Relaxed structures from a DFT study of O on As's site at the As core of the 30° Shockley partial in BAs (F-43m)

They can include metastable forms and reference structures, such as a clean host or a free molecule. Learned potentials proposed many of the starting structures, and made any amorphous part.

The defect in the dipole's cell (As287B288O), relaxed in r2SCAN:
576
Lattice="18.0959 -16.6167 0.8433 17.1672 16.6167 -0.6945 0 0 13.5337" pbc="T T T"
As 10.551 7.941 -0.266
B 12.525 8.63 -0.169
B 24.26 8.665 -0.21
B 14.557 3.094 -0.052
As 14.515 5.168 -0.113
As 20.397 5.184 -0.093
B 16.474 5.862 -0.091
B 22.336 5.887 -0.138
As 16.462 7.936 -0.106
As 22.321 7.954 -0.148
B 18.42 8.628 -0.102
As 12.546 10.716 -0.148
As 18.433 10.701 -0.08
B 14.523 11.397 -0.088
B 20.388 11.393 -0.103
As 20.428 13.463 -0.052
As 18.503 2.415 -0.019
B 20.44 3.113 -0.046
As 14.576 13.474 -0.018
B 16.551 14.167 0.004
As 16.653 -0.352 0.094
B 12.697 0.323 0.113
B 18.586 0.341 0.07
B 10.921 -2.453 0.243
B 22.655 -2.408 0.224
As 10.736 -0.4 0.172
As 24.712 -5.857 0.38
B 9.014 -5.18 0.425
As 8.994 -3.093 0.406
As 26.689 -3.019 0.421
As 7.089 -5.898 0.498
B 26.684 -5.133 0.472
B 5.213 -2.477 0.582
As 5.436 -0.41 0.717
B 28.709 -2.374 0.772
B 3.484 0.33 0.828
As 34.783 -0.355 0.974
B 32.865 0.353 1.02
As 3.588 2.415 1.006
B 5.594 3.056 1.085
As 28.856 -0.294 1.155
As 5.616 5.155 1.165
B 29.116 3.189 1.296
As 29.139 5.241 1.325
B 7.588 5.845 1.321
B 25.251 5.925 1.443
As 25.237 7.977 1.449
B 9.567 8.656 1.391
As 9.534 2.264 1.501
As 27.182 2.526 1.487
As 11.527 5.127 1.496
As 23.32 5.202 1.539
As 13.504 7.929 1.539
As 21.432 2.424 1.645
B 11.547 3.017 1.567
B 23.359 3.133 1.582
As 17.466 5.177 1.609
B 13.505 5.839 1.558
B 19.416 5.872 1.598
As 19.401 7.945 1.585
B 15.475 8.621 1.581
B 21.353 8.645 1.555
As 15.494 10.702 1.605
As 21.361 10.72 1.574
B 17.46 11.392 1.621
B 21.529 0.351 1.729
As 15.562 2.41 1.662
B 17.511 3.104 1.659
As 17.511 13.469 1.681
B 19.476 14.161 1.668
B 17.759 -13.476 1.845
As 13.709 -0.36 1.8
As 19.595 -0.348 1.762
As 25.399 -0.293 1.751
B 15.652 0.339 1.769
As 15.8 -14.172 1.856
As 17.804 -11.403 1.909
B 19.768 -10.718 1.926
B 15.867 -7.943 1.947
As 15.848 -5.874 1.936
B 17.797 -5.185 1.924
As 11.889 -3.126 1.948
As 17.748 -3.113 1.875
B 13.82 -2.43 1.886
B 19.694 -2.421 1.871
B 9.507 0.124 1.87
B 13.916 -10.694 1.959
As 13.919 -8.63 1.978
As 19.783 -8.641 1.952
B 21.749 -7.957 1.995
As 21.74 -5.876 1.975
B 11.936 -5.192 1.989
B 23.702 -5.175 2.037
As 23.668 -3.094 1.965
B 25.621 -2.358 2.021
As 25.697 -8.669 2.14
B 10.014 -7.946 2.073
As 9.995 -5.882 2.078
B 8.056 -2.216 2.133
O 8.066 -0.604 2.135
As 27.679 -5.858 2.207
B 6.15 -5.196 2.215
B 27.168 0.573 2.173
As 6.157 -3.113 2.258
B 29.664 -5.195 2.375
As 29.708 -3.113 2.449
B 6.643 0.134 2.394
B 31.712 -2.44 2.523
As 2.443 -0.364 2.481
B 0.505 0.346 2.535
As 31.908 -0.354 2.693
B 30.029 0.351 2.777
As 6.627 2.299 2.77
As 30.084 2.455 2.928
B 28.165 5.938 3.034
B 8.58 3.034 3.108
B 26.208 3.292 3.138
As 8.581 5.134 3.061
As 26.206 5.299 3.131
As 10.553 7.945 3.117
B 10.549 5.845 3.154
B 22.342 5.882 3.243
As 22.322 7.948 3.234
B 12.525 8.633 3.216
B 24.265 8.645 3.169
As 12.544 10.721 3.237
As 12.588 2.385 3.303
As 24.325 2.462 3.277
B 14.551 3.092 3.325
B 20.446 3.11 3.334
As 14.511 5.166 3.269
As 20.4 5.181 3.288
B 16.472 5.86 3.29
As 16.46 7.935 3.276
B 18.418 8.627 3.28
As 18.431 10.7 3.302
B 14.521 11.399 3.299
B 20.386 11.394 3.285
As 20.422 13.464 3.341
B 18.601 0.342 3.445
B 24.362 0.37 3.389
As 18.508 2.414 3.361
As 14.571 13.477 3.369
B 16.548 14.168 3.389
As 18.722 -14.18 3.521
B 20.702 -13.49 3.543
As 10.71 -0.41 3.547
As 16.661 -0.351 3.465
As 22.476 -0.336 3.458
B 12.668 0.321 3.456
B 14.853 -13.463 3.572
As 14.884 -11.394 3.629
As 20.745 -11.415 3.615
B 16.835 -10.707 3.609
As 16.845 -8.635 3.633
B 18.8 -7.949 3.638
As 18.785 -5.876 3.625
B 14.864 -5.186 3.626
B 20.741 -5.188 3.646
As 14.814 -3.117 3.579
As 20.694 -3.114 3.588
B 16.753 -2.423 3.552
B 22.642 -2.407 3.61
B 22.723 -10.742 3.678
As 22.74 -8.652 3.7
As 10.996 -8.628 3.741
B 12.941 -7.941 3.679
As 12.922 -5.878 3.67
B 10.913 -2.458 3.66
B 24.71 -7.958 3.797
As 24.714 -5.859 3.762
B 9.011 -5.187 3.777
As 8.983 -3.099 3.791
As 26.703 -3.033 3.798
As 7.09 -5.911 3.882
B 26.69 -5.14 3.852
B 5.203 -2.469 4.001
B 27.229 0.568 3.998
B 28.737 -2.391 4.134
As 5.416 -0.397 4.093
B 3.461 0.335 4.157
As 34.772 -0.355 4.367
As 28.988 -0.317 4.416
B 32.842 0.352 4.423
As 3.581 2.416 4.377
B 5.585 3.06 4.45
As 5.613 5.159 4.528
B 29.135 3.198 4.642
As 27.214 2.518 4.716
As 29.145 5.244 4.693
B 7.586 5.847 4.703
B 9.566 8.657 4.775
As 9.62 2.346 4.897
As 11.554 5.159 4.882
As 23.317 5.202 4.931
B 13.52 5.858 4.942
B 25.249 5.924 4.854
As 13.514 7.939 4.921
As 25.237 7.974 4.851
B 21.34 8.624 4.938
As 25.524 -0.279 5.011
As 15.562 2.409 5.039
As 21.427 2.423 5.036
B 11.585 3.076 4.955
B 17.51 3.101 5.038
B 23.353 3.134 4.972
As 17.463 5.173 4.99
B 19.412 5.865 4.979
As 19.393 7.934 4.967
B 15.48 8.626 4.963
As 15.497 10.703 4.987
As 21.341 10.687 4.96
B 17.461 11.393 5.003
B 15.656 0.337 5.133
B 21.51 0.349 5.135
As 17.508 13.468 5.064
B 19.466 14.163 5.053
As 15.794 -14.173 5.243
B 17.756 -13.477 5.229
As 13.716 -0.363 5.16
As 19.585 -0.349 5.16
As 17.802 -11.403 5.291
B 13.919 -10.692 5.336
B 19.767 -10.717 5.306
As 19.784 -8.64 5.333
B 15.867 -7.943 5.328
As 15.849 -5.874 5.317
B 17.796 -5.186 5.306
As 11.905 -3.14 5.334
As 17.747 -3.114 5.257
As 23.681 -3.082 5.343
B 13.829 -2.433 5.266
B 19.692 -2.422 5.256
B 9.767 0.29 5.256
As 13.921 -8.63 5.358
B 10.017 -7.957 5.447
B 21.75 -7.954 5.375
As 10.004 -5.898 5.445
As 21.743 -5.871 5.357
B 11.943 -5.203 5.372
B 23.709 -5.168 5.417
B 25.646 -2.345 5.384
As 25.696 -8.668 5.523
As 27.675 -5.856 5.594
B 6.115 -5.248 5.604
B 8.043 -2.528 5.562
As 6.124 -3.199 5.655
B 29.658 -5.189 5.763
As 29.696 -3.102 5.844
As 2.437 -0.361 5.848
B 31.694 -2.432 5.912
B 0.513 0.348 5.903
B 6.254 0.323 5.86
As 8.051 -0.545 6.007
As 31.814 -0.34 6.103
B 29.861 0.386 6.196
As 6.536 2.381 6.172
As 30.034 2.47 6.317
As 8.574 5.133 6.446
B 28.175 5.914 6.412
B 8.567 3.026 6.489
B 26.269 3.12 6.51
As 26.241 5.204 6.507
B 10.55 5.849 6.537
As 10.553 7.947 6.501
B 22.334 5.878 6.627
As 22.317 7.941 6.618
B 12.527 8.633 6.597
B 24.257 8.644 6.555
As 12.546 10.719 6.617
B 24.51 0.382 6.738
As 12.621 2.397 6.688
As 18.502 2.413 6.744
As 24.347 2.443 6.653
B 14.57 3.101 6.711
B 20.439 3.11 6.718
As 14.522 5.175 6.653
As 20.394 5.179 6.672
B 16.478 5.864 6.674
As 16.462 7.937 6.66
B 18.417 8.625 6.664
As 18.425 10.698 6.687
B 14.522 11.398 6.678
B 20.377 11.385 6.669
As 14.573 13.475 6.747
As 20.406 13.458 6.725
As 16.656 -0.353 6.845
As 22.554 -0.337 6.819
B 18.587 0.34 6.827
B 16.546 14.168 6.768
As 18.722 -14.179 6.9
B 20.697 -13.487 6.921
B 16.756 -2.425 6.935
As 10.871 -0.382 6.934
B 12.778 0.327 6.858
B 14.829 -13.469 6.958
As 14.874 -11.396 7.013
As 20.743 -11.412 6.995
B 16.83 -10.71 6.992
As 16.842 -8.636 7.016
B 18.799 -7.949 7.02
As 18.786 -5.874 7.007
B 14.865 -5.19 7.008
B 20.743 -5.185 7.028
As 14.821 -3.12 6.961
As 20.7 -3.109 6.969
B 10.93 -2.465 7.033
B 22.654 -2.408 6.99
B 22.721 -10.741 7.055
As 22.739 -8.651 7.08
As 10.998 -8.646 7.12
B 12.943 -7.952 7.062
As 12.925 -5.889 7.053
As 24.712 -5.856 7.146
B 24.709 -7.955 7.18
B 9.048 -5.282 7.178
B 26.684 -5.132 7.238
As 9.036 -3.255 7.179
As 26.689 -3.018 7.188
As 7.09 -5.929 7.267
B 5.18 -2.468 7.376
B 28.711 -2.373 7.539
As 5.232 -0.368 7.503
B 3.345 0.348 7.587
As 34.779 -0.354 7.728
B 32.862 0.354 7.779
As 3.549 2.43 7.772
B 5.552 3.109 7.847
As 28.86 -0.293 7.921
As 5.596 5.185 7.924
B 29.116 3.191 8.063
As 29.138 5.244 8.092
B 7.581 5.852 8.088
B 25.251 5.914 8.209
As 25.24 7.961 8.215
B 9.566 8.659 8.157
As 9.641 2.357 8.273
As 27.182 2.527 8.254
B 11.603 3.085 8.335
B 23.357 3.129 8.349
As 11.561 5.165 8.264
As 23.319 5.196 8.306
B 13.525 5.863 8.325
As 13.515 7.943 8.306
B 15.48 8.629 8.348
B 21.34 8.621 8.322
As 21.34 10.684 8.341
As 15.574 2.411 8.427
As 21.43 2.421 8.412
B 17.516 3.103 8.426
As 17.467 5.175 8.376
B 19.413 5.865 8.364
As 19.394 7.933 8.352
As 15.494 10.706 8.372
B 17.456 11.393 8.389
B 19.451 14.163 8.439
As 19.59 -0.35 8.528
As 25.399 -0.293 8.518
B 15.687 0.338 8.53
B 21.526 0.349 8.495
As 17.498 13.468 8.45
As 15.797 -14.171 8.619
B 17.755 -13.475 8.607
As 17.749 -3.113 8.64
B 13.844 -2.435 8.65
B 19.695 -2.423 8.637
As 13.77 -0.362 8.559
B 9.885 0.311 8.615
As 17.802 -11.403 8.673
B 13.916 -10.696 8.726
B 19.765 -10.716 8.689
As 13.919 -8.633 8.745
As 19.782 -8.64 8.716
B 15.867 -7.945 8.714
As 15.849 -5.875 8.702
As 21.739 -5.875 8.74
B 17.797 -5.186 8.691
As 11.919 -3.145 8.712
As 23.667 -3.093 8.732
B 10.029 -7.988 8.837
B 21.747 -7.956 8.758
As 10.024 -5.948 8.841
B 11.95 -5.213 8.754
B 23.701 -5.175 8.803
B 25.621 -2.357 8.788
As 25.695 -8.664 8.907
B 8.065 -2.592 8.885
As 8.069 -0.566 8.873
B 27.169 0.573 8.94
As 27.679 -5.856 8.974
B 6.115 -5.253 8.982
As 6.122 -3.202 9.023
B 29.665 -5.193 9.141
As 29.709 -3.112 9.217
B 6.262 0.324 9.186
B 31.713 -2.439 9.29
As 2.373 -0.359 9.258
B 0.461 0.349 9.309
As 31.914 -0.353 9.461
B 30.033 0.352 9.545
As 6.543 2.384 9.536
As 30.085 2.457 9.696
As 8.575 5.133 9.826
B 28.167 5.934 9.809
B 8.575 3.025 9.864
B 26.209 3.291 9.907
As 26.206 5.297 9.901
B 10.552 5.85 9.919
As 10.553 7.949 9.885
B 24.266 8.627 9.936
As 24.325 2.461 10.045
As 14.523 5.176 10.037
B 22.34 5.875 10.011
As 16.463 7.938 10.044
As 22.32 7.937 10.001
B 12.526 8.636 9.983
B 18.418 8.626 10.048
As 12.544 10.723 10.005
B 20.379 11.387 10.048
As 12.626 2.399 10.072
As 18.508 2.413 10.131
B 14.573 3.103 10.096
B 20.446 3.107 10.103
As 20.399 5.177 10.056
B 16.479 5.865 10.058
As 18.427 10.699 10.07
B 14.521 11.4 10.067
As 14.569 13.478 10.14
As 20.412 13.459 10.1
As 16.666 -0.352 10.242
As 22.474 -0.336 10.226
B 12.792 0.329 10.232
B 18.603 0.341 10.218
B 24.361 0.37 10.157
B 16.543 14.168 10.162
As 18.705 -14.177 10.29
B 14.854 -13.464 10.341
B 20.679 -13.479 10.313
As 14.823 -3.119 10.35
B 16.759 -2.424 10.322
As 10.895 -0.38 10.305
As 14.883 -11.394 10.398
As 20.735 -11.407 10.383
B 16.835 -10.708 10.377
B 22.712 -10.728 10.447
As 16.844 -8.636 10.402
B 18.8 -7.95 10.405
As 12.927 -5.885 10.441
As 18.784 -5.876 10.393
B 14.867 -5.188 10.396
B 20.74 -5.189 10.414
As 20.693 -3.115 10.356
B 10.938 -2.464 10.4
B 22.641 -2.408 10.378
As 10.999 -8.634 10.521
As 22.735 -8.644 10.468
B 12.944 -7.946 10.45
As 24.714 -5.857 10.53
B 9.053 -5.284 10.545
As 9.044 -3.254 10.537
B 24.708 -7.955 10.565
As 7.096 -5.937 10.643
B 26.69 -5.139 10.619
As 26.704 -3.032 10.565
B 5.187 -2.468 10.745
B 27.231 0.567 10.766
B 28.738 -2.391 10.902
As 5.263 -0.371 10.864
B 3.367 0.346 10.953
As 3.554 2.427 11.148
As 34.767 -0.355 11.152
As 28.99 -0.317 11.184
B 32.84 0.351 11.203
B 5.556 3.099 11.221
As 5.599 5.179 11.304
B 29.136 3.197 11.414
As 27.214 2.517 11.485
As 29.145 5.244 11.467
B 7.581 5.847 11.47
B 9.565 8.657 11.543
As 9.64 2.352 11.65
As 11.559 5.163 11.646
B 25.249 5.925 11.625
As 25.237 7.976 11.625
B 11.596 3.084 11.716
B 23.353 3.134 11.741
As 23.318 5.202 11.7
B 13.524 5.861 11.708
B 19.413 5.866 11.747
As 13.515 7.941 11.689
As 19.395 7.936 11.735
B 15.481 8.627 11.731
B 21.342 8.626 11.703
As 21.345 10.69 11.72
As 8.061 -0.549 11.792
As 25.525 -0.279 11.778
As 15.566 2.409 11.814
As 21.427 2.424 11.805
B 17.512 3.102 11.811
As 17.465 5.174 11.76
As 15.498 10.704 11.756
B 17.463 11.393 11.772
As 17.511 13.468 11.833
B 19.471 14.163 11.82
As 19.584 -0.349 11.933
B 15.665 0.338 11.926
B 21.51 0.35 11.905
As 15.792 -14.173 12.016
B 17.754 -13.477 12.003
As 17.747 -3.114 12.028
B 13.834 -2.433 12.035
B 19.692 -2.423 12.026
As 13.728 -0.363 11.961
B 9.87 0.3 11.95
As 17.801 -11.403 12.062
B 13.92 -10.692 12.106
B 19.765 -10.716 12.08
As 13.921 -8.63 12.13
As 19.783 -8.639 12.103
B 21.749 -7.955 12.147
B 15.868 -7.943 12.099
As 15.849 -5.874 12.088
As 21.743 -5.872 12.127
B 11.944 -5.202 12.14
B 17.796 -5.186 12.076
As 11.91 -3.138 12.094
As 23.68 -3.082 12.111
B 10.017 -7.955 12.239
As 10.005 -5.896 12.245
B 23.708 -5.168 12.185
B 8.069 -2.53 12.214
B 25.646 -2.345 12.152
As 25.695 -8.668 12.291
As 27.675 -5.856 12.362
B 6.121 -5.244 12.354
As 6.141 -3.195 12.385
B 29.658 -5.189 12.532
B 6.365 0.303 12.545
As 29.696 -3.102 12.613
B 31.693 -2.433 12.683
As 2.447 -0.363 12.652
B 0.521 0.346 12.702
As 31.813 -0.34 12.878
As 6.551 2.367 12.902
B 29.861 0.385 12.967
As 30.035 2.468 13.087
B 8.554 3.012 13.238
As 8.573 5.124 13.208
B 28.174 5.919 13.188
B 26.269 3.122 13.278
As 26.241 5.207 13.277
B 10.545 5.84 13.301
As 24.348 2.444 13.42
B 24.511 0.382 13.506
As 12.599 2.386 13.458
As 22.556 -0.336 13.587
As 18.726 -14.179 13.677
B 14.83 -13.47 13.729
B 20.701 -13.488 13.701
As 14.813 -3.118 13.735
As 20.7 -3.109 13.738
B 16.751 -2.424 13.707
As 14.875 -11.397 13.783
As 20.745 -11.414 13.77
B 16.83 -10.71 13.762
B 22.723 -10.745 13.837
As 16.843 -8.636 13.786
B 12.94 -7.946 13.834
B 18.8 -7.949 13.79
As 12.92 -5.881 13.826
As 18.787 -5.874 13.776
B 14.862 -5.188 13.78
B 20.744 -5.185 13.797
As 22.74 -8.654 13.856
As 10.995 -8.639 13.902
B 24.709 -7.957 13.949
